DFT results

Calculations on an O atom (bonded to 2 Si at 1.62 to 1.64 Å with an angle of 146°; 4.3 Å from the defect's centre; 0.5 Å into the amorphous SiO2 from the interface) at a Si vacancy with added 2 H (charge -1; spin moment 1 μB; 3.4 Å into the Si from the interface) in a stack of (001)Si/SiO<sub>2</sub> structure (model no. 3) with PBEsol ΔSCF on HSE06 geometries (remark: atoms' shifts narrowly missed their lab check; one small model of the interface; the mean of any spin-split line) yield an O 1s BE shift vs. the same atom without the defect of -0.29 eV. With PBEsol ΔSCF on HSE06 geometries, we obtain for an O atom (bonded to 1 Si at 1.62 Å, 1 Hf at 2.10 Å and 1 Zr at 2.42 Å; 3.1 Å from the defect's centre; at the interface) at an O vacancy with added 2 H (charge 0; 0.9 Å into the orthorhombic Hf0.5Zr0.5O2 from the interface) in a stack of interface model of orthorhombic Hf<sub>0.5</sub>Zr<sub>0.5</sub>O<sub>2</sub>(100) on a-SiO<sub>2</sub> (remark: atoms' shifts narrowly missed their lab check; one small model of the interface; the alloy is an ordered stand-in) an O 1s BE shift vs. the same atom without the defect of -0.26 eV, an initial-state O 1s binding energy shift relative to the same atom in the defect-free structure of -0.23 eV and a final-state (screening) contribution to the O 1s binding energy shift relative to the same atom in the defect-free structure of -0.03 eV. Calculations on an O atom (neighbours Ga at 1.85 Å (which has 4 O), In at 2.11 Å (6 O), In at 2.19 Å (4 O); 2.78 Å from the defect) at interstitial H (charge -1; as H on metal; nearest metals In at 1.8 Å, In at 1.9 Å, In at 3.1 Å, In at 3.3 Å and Ga at 3.4 Å) in amorphous InGaZnO_x (In/Ga/Zn molar ratio 3/1/1) with r2SCAN ΔSCF (remark: not checked against measurements; a learned potential made the glass; usually not the lowest form at this charge; without the cell's charged background, about 0.2 eV higher per unit of positive charge) yield a ΔBE(O 1s) relative to the O mean in the defect-free film of -0.24 eV. With PBEsol ΔSCF on r2SCAN+rVV10 geometries, we obtain for an O atom (bonded to C, and to La of the surface; accepting an H bond from O) of intact adsorbed acetylacetone (enol) on hexagonal La<sub>2</sub>O<sub>3</sub>(0001) hydroxylated to 10.0 OH groups/nm² (θ = 0.83 nm⁻²) (remark: its lab check passed, but had no case like this; one of several forms of this termination; the surface is metastable, as it has a lower form; the substrate's O line converged slowly; at best metastable, as a reacted form is lower; a bond of the surface opens; a little less sure, as it converged slowly) an E<sub>B</sub>(O 1s) − E<sub>B</sub>(substrate O 1s) of 2.22 eV. With r2SCAN ΔSCF, we obtain for a La atom occupying a Zr lattice site paired with an Al atom occupying a Hf lattice site in ordered Hf<sub>0.5</sub>Zr<sub>0.5</sub>O<sub>2</sub> (Pc) (polar orthorhombic phase, Hf and Zr in alternate (001) planes, charge -2, atom: O with 1 Al at 1.82 Å, 1 Hf at 2.04 Å and 1 La at 2.43 Å, 1.8 Å from the defect) (remark: such values missed their lab check) an O 1s XPS chemical shift vs. the equivalent site in the defect-free crystal of -0.65 eV, an O 1s core-level shift with respect to the site-averaged pristine bulk value of -0.87 eV, an initial-state contribution to the O 1s core-level shift relative to the same site in the perfect crystal of -0.80 eV and a screening contribution to the O 1s binding-energy shift with respect to the corresponding site in the pristine crystal of 0.15 eV. With r2SCAN ΔSCF on HSE06 geometries, we obtain for an O atom (bonded to 2 Al at 1.78 to 1.83 Å and 1 Ga at 2.17 Å; 2.5 Å from the defect's centre; 0.9 Å into the amorphous Al2O3 from the interface) at an O vacancy (charge 0; 1.0 Å into the amorphous Al2O3 from the interface) in a stack of a-Al<sub>2</sub>O<sub>3</sub> on (-201)-oriented β-Ga<sub>2</sub>O<sub>3</sub> (remark: atoms' shifts narrowly missed their lab check; one small model of the interface; the glass has partly ordered; includes this model's interface dipole) an O 1s XPS binding-energy shift relative to the mean peak position in defect-free β-Ga<sub>2</sub>O<sub>3</sub> of -0.32 eV. Calculations on a Ga atom occupying a Zn lattice site paired with a Cu atom occupying a Zn lattice site in wurtzite ZnO (charge 0, atom: O with 1 Ga at 1.83 Å, 2 Zn at 1.97 Å and 1 Cu at 2.38 Å, 1.8 Å from the defect) with r2SCAN ΔSCF (remark: such values missed their lab check) yield an O 1s core-level shift (CLS) referenced to the ideal bulk crystal of 0.01 eV, an O 1s initial-state CLS vs. defect-free bulk of 0.02 eV and a core-hole screening component of the oxygen 1s XPS chemical shift vs. the defect-free crystal of -0.01 eV. With LAK ΔSCF on r2SCAN geometries, we obtain for an O atom (neighbours Ga at 1.83 Å (which has 4 O), Zn at 1.88 Å (4 O), In at 2.26 Å (5 O); 3.76 Å from the defect) at an O vacancy holding two H (charge 0; as two H on metals; the missing O was bonded to 1 In and 3 Zn; nearest metals Zn at 1.8 Å, In at 1.9 Å, Zn at 2.0 Å, Zn at 3.2 Å and Zn at 3.2 Å) in a-InGaZnO<sub>4</sub> (low density, 4.75 g/cc) (remark: not checked against measurements; a learned potential made the glass; includes a lasting rearrangement of the glass) a ΔBE(O 1s) relative to the O mean in the defect-free film of -0.86 eV. With r2SCAN ΔSCF on HSE06 geometries, we obtain for an O atom (bonded to 4 Zr at 2.13 to 2.27 Å; 2.3 Å from the defect's centre; 4.2 Å into the amorphous ZrO2 from the interface) at an O vacancy (charge 0; 5.5 Å into the amorphous ZrO2 from the interface) in a stack of bilayer of a-ZrO<sub>2</sub> on top of a-Al<sub>2</sub>O<sub>3</sub> (remark: atoms' shifts narrowly missed their lab check; one small model of the interface) an O 1s BE shift vs. the same atom without the defect of -0.04 eV. With r2SCAN ΔSCF, we obtain for an O atom (neighbours Ga at 1.84 Å (which has 4 O), Ga at 1.88 Å (4 O), In at 2.15 Å (6 O)) in amorphous InGaZnO_x (In/Ga/Zn molar ratio 1/4/1) (non-defective cell, melt-quench realization 8) (remark: not checked against measurements; a learned potential made the glass) a ΔBE(O 1s) relative to the O mean in the defect-free film of -0.15 eV. Calculations on a vacancy on the O sublattice paired with a Sr atom occupying a La lattice site in rhombohedral perovskite LaAlO<sub>3</sub> (charge +1, atom: O with 2 Al at 1.86 to 1.95 Å, 3 La at 2.65 to 2.70 Å and 1 Sr at 2.78 Å, 2.6 Å from the defect) with r2SCAN ΔSCF (remark: such values missed their lab check) yield an O 1s core-level shift (CLS) referenced to the ideal bulk crystal of 0.28 eV, an O 1s initial-state CLS vs. defect-free bulk of 0.33 eV and a core-hole screening component of the oxygen 1s XPS chemical shift vs. the defect-free crystal of -0.05 eV. With r2SCAN ΔSCF on HSE06 geometries, we obtain for an O atom (bonded to 1 C at 1.26 Å and 1 Si at 1.74 Å with an angle of 134°; bonded to the added C; 1.2 Å into the amorphous SiO2 from the interface) at interstitial C (charge 0; 1.1 Å into the amorphous SiO2 from the interface) in a stack of SiO<sub>2</sub> on (1-100) 4H-SiC (remark: atoms' shifts narrowly missed their lab check; one small model of the interface) a core-level shift (CLS) of O 1s from its mean binding energy inside the pristine (defect-free) amorphous SiO<sub>2</sub> of 1.03 eV. With LAK ΔSCF on r2SCAN geometries, we obtain for an O atom (neighbours In at 2.13 Å (which has 6 O), In at 2.24 Å (5 O), In at 2.25 Å (5 O), In at 2.31 Å (5 O); 2.89 Å from the defect) at an O vacancy holding two H (charge 0; as two H on metals; the missing O was bonded to 3 In; nearest metals In at 2.0 Å, In at 2.1 Å, In at 2.2 Å, In at 3.3 Å and Zn at 3.3 Å) in amorphous In-Zn mixed oxide with a molar In-to-Zn ratio of 5:1 (remark: not checked against measurements; a learned potential made the glass) a ΔBE(O 1s) relative to the O mean in the defect-free film of 0.15 eV. Calculations on an O atom (in CHMnO2; bonded to C and Mn) of the adsorbed product of the step O-Mn(EtCp)* + HCOOH → O-Mn(O2CH)* + EtCpH (earlier: Mn(EtCp)2 binds at O-H and loses EtCp as EtCpH) on α-cristobalite SiO2(101) with 4.9 single silanols per nm² (coverage 0.61 per nm²) with PBEsol ΔSCF on r2SCAN+rVV10 geometries (remark: not checked against measurements; the product may have lower forms) yield an E<sub>B</sub>(O 1s) − E<sub>B</sub>(O 1s, O bonded to C in HCOOH gas) of -0.88 eV. With HSE06 ΔSCF on r2SCAN geometries, we obtain for a Si-on-Hf antisite paired with a N atom occupying an O lattice site in zircon-type HfSiO<sub>4</sub> (charge +1, atom: O with 1 N at 1.52 Å, 1 Si at 1.70 Å and 1 Hf at 2.29 Å, 1.5 Å from the defect) (remark: such values missed their lab check) an O 1s core-level shift (CLS) referenced to the ideal bulk crystal of 2.20 eV. Calculations on an O atom (bonded to 1 H at 0.97 Å, 1 Ti at 2.06 Å and 1 Ta at 2.13 Å; bonded to the added H; 2.0 Å into the amorphous Ta2O5 from the electrode's outer plane) at interstitial H (2.4 Å into the amorphous Ta2O5 from the electrode's outer plane) in a stack of TiN(001)/a-Ta<sub>2</sub>O<sub>5</sub>/TiN(001) stack with 5.2 extra O atoms per nm² with r2SCAN ΔSCF (remark: atoms' shifts narrowly missed their lab check; one small model of the interface) yield an O 1s BE shift vs. the same atom without the defect of 1.82 eV.